r2SCAN-D4//ωB97X-D3(BJ) gives the metathesis reaction B(CH2CH3)(CH3)2 + Zn(C2H5)2 → B(CH2CH3)2(CH3) + Zn(C2H5)(CH3) in the gas phase (remark: not checked against measurements) a transition-state enthalpy at 298 K (relative to the separated reactants, singlet path, step 1 of 2) of 7.6 kJ/mol.